Si₂N₂O glass, one Ne atom, at one cell's bottleneck, in a ring of 5 Si, 4 N and 1 O atoms, centred 2.07 Å from the nearest atom of the undisturbed glass, closest contact Ne to N 2.31 Å, at the transition state; r²SCAN+rVV10 (remark: a learned potential made the glass); Bader topological charge of Ne: -0.07 e; maximum host-atom displacement: 0.26 Å; glass strain energy: 0.36 eV
amorphous AlN, one Ne atom, at one cell's bottleneck, in a ring of 4 Al and 4 N atoms, centred 1.66 Å from the nearest atom of the undisturbed glass, closest contact Ne to Al 2.02 Å, at the transition state; r²SCAN+rVV10 (remark: a learned potential made the glass; bonds of the glass change); Bader topological charge of Ne: -0.13 e; maximum host-atom displacement: 1.09 Å; glass strain energy: 1.41 eV
SiO₂ in a low-density amorphous state, one Ne atom, most stable site in a single supercell, center 3.07 Å from the nearest unperturbed host atom, shortest guest–host distance d(Ne–O) = 3.08 Å, static; r²SCAN+rVV10 (remark: the glass is a bond-switching model); Bader topological charge of Ne: -0.01 e; maximum host-atom displacement: 0.03 Å; glass strain energy: 0.00 eV
silicon oxycarbide (amorphous, 9 at% C, 0 at% H, model formula Si₄₂C₁₀O₆₄), one Ne atom, most stable site in a single supercell, center 2.92 Å from the nearest unperturbed host atom, shortest guest–host distance d(Ne–O) = 2.93 Å, static; r²SCAN+rVV10 (remark: the glass is a bond-switching model); Bader topological charge of Ne: -0.01 e; maximum host-atom displacement: 0.01 Å; glass strain energy: 0.00 eV
hydrogenated amorphous silicon nitride (SiN:H) with 20% H (modelled as Si44N62H26), one Ne atom, at one cell's lowest site, centred 2.94 Å from the nearest atom of the undisturbed glass, closest contact Ne to H 2.94 Å, at rest; r²SCAN+rVV10 (remark: the glass is a bond-switching model); Bader topological charge of Ne: -0.02 e; maximum host-atom displacement: 0.02 Å; glass strain energy: 0.00 eV
organosilicate glass (SiCOH) with one methyl group to three Si (modelled as Si30C10O55H30), one Ne atom, at one cell's lowest site, centred 2.84 Å from the nearest atom of the undisturbed glass, closest contact Ne to H 2.84 Å, at rest; r²SCAN+rVV10 (remark: the glass is a bond-switching model); Bader topological charge of Ne: -0.01 e; maximum host-atom displacement: 0.02 Å; glass strain energy: 0.00 eV
sp²-hybridized amorphous BN, one Ne atom, most stable site in a single supercell, center 3.02 Å from the nearest unperturbed host atom, shortest guest–host distance d(Ne–B) = 3.03 Å, static; r²SCAN+rVV10 (remark: the glass is a bond-switching model); Bader topological charge of Ne: -0.02 e; maximum host-atom displacement: 0.01 Å; glass strain energy: 0.00 eV
amorphous SiBCN with 8 at.% H (Si₂₈B₂₄N₅₄C₈H₁₀ model), one Ne atom, most stable site in a single supercell, center 3.16 Å from the nearest unperturbed host atom, shortest guest–host distance d(Ne–H) = 3.17 Å, static; r²SCAN+rVV10 (remark: the glass is a bond-switching model); Bader topological charge of Ne: -0.02 e; maximum host-atom displacement: 0.01 Å; glass strain energy: 0.00 eV
Si₃N₄ glass, one Ne atom, most stable site in a single supercell, center 2.43 Å from the nearest unperturbed host atom, shortest guest–host distance d(Ne–N) = 2.50 Å, static; r²SCAN+rVV10 (remark: a learned potential made the glass); Bader topological charge of Ne: -0.05 e; maximum host-atom displacement: 0.08 Å; glass strain energy: 0.04 eV